First-principles data

HfAgF6 (Fm-3m) by rSCAN → electronic density of states near the Fermi level (within about 0.2 eV) 0.717 states/eV per atom
Ag1 In3 Zr4 (P4/mmm, tetragonal) by rVV10 → electronic density of states near the Fermi level (within about 0.2 eV) 0.696 states/eV per atom
Mn2 Ta5 (C2/m, monoclinic) by r2SCAN → electronic density of states near the Fermi level (within about 0.2 eV) 0.517 states/eV per atom, G_VRH 85.53 GPa, Young's modulus E in the Hill approximation 227.8 GPa, νH 0.332, polycrystalline P-wave velocity 4.731 km s⁻¹, transverse sound velocity vt of the polycrystalline aggregate 2.375 km s⁻¹
Co1 Fe1 Ni5 Pt1 (Pmm2, orthorhombic) by TM → electronic density of states near the Fermi level (within about 0.2 eV) 0.931 states/eV per atom, spin polarization ratio near the Fermi energy -61.90 %, maximum local spin moment 2.824 μB
Cd1 O4 Sn2 Zn1 (Cmmm, orthorhombic) by PBEsol → electronic density of states near the Fermi level (within about 0.2 eV) 0.103 states/eV per atom
YLuSb (P4/nmm) by LDA → electronic density of states near the Fermi level (within about 0.2 eV) 0.765 states/eV per atom
CuAg2O (C2/m) by PBEsol → electronic density of states near the Fermi level (within about 0.2 eV) 0.259 states/eV per atom
Cs1 I3 Ti1 (P6₃/mmc, hexagonal), +1% biaxial strain in the (10-10) plane by PBEsol → electronic density of states near the Fermi level (within about 0.2 eV) 0.833 states/eV per atom, spin polarization ratio near the Fermi energy 83.40 %, maximum local spin moment 1.055 μB, elastic strain energy 0.880 meV/atom, mean biaxial stress (tension positive) 0.288 GPa
Ge2 Mo1 Zr2 (P4/mbm, tetragonal), on the lattice of Ti2MoGe2 by AM05 → electronic density of states near the Fermi level (within about 0.2 eV) 0.296 states/eV per atom
Al3 Cu1 Sc2 (P3m1, trigonal) by PBEsol → electronic density of states near the Fermi level (within about 0.2 eV) 0.605 states/eV per atom, G_VRH 58.43 GPa, Young's modulus E in the Hill approximation 142.8 GPa, C11 194.5 GPa, C12 54.32 GPa, C13 58.70 GPa
Ba2 Mo2 N1 O5 (P4/mmm, tetragonal) by MS-PBEl → electronic density of states near the Fermi level (within about 0.2 eV) 0.258 states/eV per atom
Cd3 S3 Sn2 Te2 (R3m, rhombohedral) by r2SCAN → electronic density of states near the Fermi level (within about 0.2 eV) 0.070 states/eV per atom
Co1 Mo2 Ni1 (P4/mmm, tetragonal), on the lattice of Mo2RhCo by vdW-DF-cx → electronic density of states near the Fermi level (within about 0.2 eV) 0.945 states/eV per atom, spin polarization ratio near the Fermi energy 10.55 %, maximum local spin moment 0.376 μB
Co2 Pt7 (P3̄1m, trigonal) by LDA (VWN) → electronic density of states near the Fermi level (within about 0.2 eV) 1.235 states/eV per atom, spin polarization ratio near the Fermi energy -35.66 %, maximum local spin moment 2.001 μB
V3Mo3Si2 (R32), +5.4% shear strain between [1-100] and [0001] by PBEsol → electronic density of states near the Fermi level (within about 0.2 eV) 0.401 states/eV per atom, elastic strain energy 17.66 meV/atom, τ_shear 7.883 GPa
Ag3 Hg1 Se2 (R32, rhombohedral) by LDA → electronic density of states near the Fermi level (within about 0.2 eV) 0.155 states/eV per atom